According to the study of a defect (r2SCAN, against HSE06's band edges), interstitial Na in La3SnO6 (R-3) has a ΔE<sub>f</sub> of the defect at midgap under optimal growth conditions for its formation of 1.11 eV and an interstitial formation energy at mid-gap (elemental reference) of 0.03 eV.

At the the study of a defect (r2SCAN, against HSE06's band edges) level, Si on P's site in InAlP2 (P-4m2) shows a ΔE<sub>f</sub> of the defect at midgap under optimal growth conditions for its formation of 1.23 eV.

According to the study of a defect (r2SCAN, against HSE06's band edges), a Sb dopant on a S site in ordered GeSe<sub>0.75</sub>S<sub>0.25</sub> (Pmn2<sub>1</sub>, orthorhombic) has a ΔE<sub>f</sub> of the defect at midgap under optimal growth conditions for its formation of 0.33 eV.

At the the study of a defect (r2SCAN, against HSE06's band edges) level, P on S's site in AgBS2 (I-42d) shows a ΔE<sub>f</sub> of the defect at midgap under optimal growth conditions for its formation of 1.19 eV.

According to the study of a defect (r2SCAN, against HSE06's band edges), an O self-interstitial in ordered Hf<sub>0.5</sub>Ti<sub>0.5</sub>O<sub>2</sub> (P-1, triclinic) has a ΔE<sub>f</sub> of the defect at midgap under optimal growth conditions for its formation of 2.29 eV and an interstitial formation energy at mid-gap (elemental reference) of 1.19 eV.

At the the study of a defect (r2SCAN, against HSE06's band edges, with one trapped carrier's self-interaction removed) level, a Sc dopant on a Ge site in alpha-magnesium orthogermanate shows a ΔE<sub>f</sub> of the defect at midgap under optimal growth conditions for its formation of 2.51 eV.

According to the study of a defect (r2SCAN, against HSE06's band edges), an interstitial P atom in rhombohedral beta-copper(I) thiocyanate has a ΔE<sub>f</sub> of the defect at midgap under optimal growth conditions for its formation of 3.26 eV and an interstitial formation energy at mid-gap (elemental reference) of 2.14 eV.

According to the study of a defect (r2SCAN, against HSE06's band edges), a Ti dopant on a Si site in AgCuHgSiSe<sub>4</sub> (I-4, tetragonal) has a ΔE<sub>f</sub> of the defect at midgap under optimal growth conditions for its formation of 0.47 eV.

According to the study of a defect (r2SCAN, against HSE06's band edges), a P dopant on an O site in Zn<sub>2</sub>Mo<sub>3</sub>O<sub>8</sub> (P6<sub>3</sub>mc, hexagonal) has a ΔE<sub>f</sub> of the defect at midgap under optimal growth conditions for its formation of 2.21 eV.

According to the study of a defect (r2SCAN, against HSE06's band edges), a Te dopant on a Se site in wurtzite zinc selenide (P6<sub>3</sub>mc, hexagonal) has a ΔE<sub>f</sub> of the defect at midgap under optimal growth conditions for its formation of 0.20 eV.

At the the study of a defect (r2SCAN, against HSE06's band edges) level, an interstitial H atom in Ba<sub>3</sub>Sn<sub>2</sub>P<sub>4</sub> (P2<sub>1</sub>/c, monoclinic) shows a ΔE<sub>f</sub> of the defect at midgap under optimal growth conditions for its formation of 0.70 eV.

At the the study of a defect (r2SCAN, against HSE06's band edges) level, a Zr dopant on a vanadium site in Wadsley–Roth Nb<sub>9</sub>VO<sub>25</sub> shows a ΔE<sub>f</sub> of the defect at midgap under optimal growth conditions for its formation of 1.96 eV.

According to the study of a defect (r2SCAN, against HSE06's band edges), an interstitial Na atom in Ca<sub>3</sub>Mg<sub>2</sub>Cu<sub>2</sub>P<sub>4</sub> (P-3m1, trigonal) has a ΔE<sub>f</sub> of the defect at midgap under optimal growth conditions for its formation of 1.45 eV and an interstitial formation energy at mid-gap (elemental reference) of 1.45 eV.

According to the study of a defect (r2SCAN, against HSE06's band edges), an interstitial N atom in LN-type zinc metastannate has a ΔE<sub>f</sub> of the defect at midgap under optimal growth conditions for its formation of 5.03 eV and an interstitial formation energy at mid-gap (elemental reference) of 4.00 eV.

At the the study of a defect (r2SCAN+rVV10, against HSE06's band edges) level, an As dopant on a Se site in TlRe<sub>6</sub>Se<sub>8</sub>Cl<sub>3</sub> (P-1, triclinic) shows a ΔE<sub>f</sub> of the defect at midgap under optimal growth conditions for its formation of 0.32 eV.

At the the study of a defect (r2SCAN, against HSE06's band edges) level, interstitial Mg in Al2CO (R-3m) shows a ΔE<sub>f</sub> of the defect at midgap under optimal growth conditions for its formation of 4.40 eV and an interstitial formation energy at mid-gap (elemental reference) of 3.70 eV.

According to the study of a defect (r2SCAN+rVV10, against HSE06's band edges), a Hf dopant on a Cd site in ordered Cd<sub>0.2</sub>Zn<sub>0.8</sub>Te<sub>0.8</sub>Se<sub>0.2</sub> (Imm2, orthorhombic) has a ΔE<sub>f</sub> of the defect at midgap under optimal growth conditions for its formation of 2.23 eV and a formation energy of the defect on its preferred site (Fermi level at midgap, most favourable chemical potentials) of 2.23 eV.

At the the study of a defect (r2SCAN, against HSE06's band edges) level, interstitial Ni in Zr3TiO8 (I-42m) shows a ΔE<sub>f</sub> of the defect at midgap under optimal growth conditions for its formation of 1.29 eV and an interstitial formation energy at mid-gap (elemental reference) of 1.29 eV.

According to the study of a defect (r2SCAN, against HSE06's band edges), an interstitial Ca atom in ordered Sc<sub>0.125</sub>Ga<sub>0.875</sub>N (Cm, monoclinic) has a ΔE<sub>f</sub> of the defect at midgap under optimal growth conditions for its formation of 4.52 eV and an interstitial formation energy at mid-gap (elemental reference) of 3.25 eV.

According to the study of a defect (r2SCAN+rVV10, against HSE06's band edges, with one trapped carrier's self-interaction removed), As on Se's site in Cd5SeS4 (R3m) has a ΔE<sub>f</sub> of the defect at midgap under optimal growth conditions for its formation of 0.95 eV.

At the the study of a defect (r2SCAN, against HSE06's band edges) level, an interstitial H atom in magnesium phosphide (P-3m1, trigonal) shows a ΔE<sub>f</sub> of the defect at midgap under optimal growth conditions for its formation of 1.70 eV.

At the the study of a defect (r2SCAN+rVV10, against HSE06's band edges) level, an interstitial H atom in stannite Cu<sub>2</sub>CdSnTe<sub>4</sub> shows a ΔE<sub>f</sub> of the defect at midgap under optimal growth conditions for its formation of 1.72 eV.

According to the study of a defect (r2SCAN, against HSE06's band edges), a N dopant on a S site in ordered Cd<sub>0.2</sub>Zn<sub>0.8</sub>Se<sub>0.8</sub>S<sub>0.2</sub> (Imm2, orthorhombic) has a ΔE<sub>f</sub> of the defect at midgap under optimal growth conditions for its formation of 1.99 eV.

According to the study of a defect (r2SCAN+rVV10, against HSE06's band edges), an As dopant on a Te site in Cd<sub>2</sub>ZnTe<sub>3</sub> (Cc, monoclinic) has a ΔE<sub>f</sub> of the defect at midgap under optimal growth conditions for its formation of 0.24 eV and a formation energy of the defect on its preferred site (Fermi level at midgap, most favourable chemical potentials) of 0.24 eV.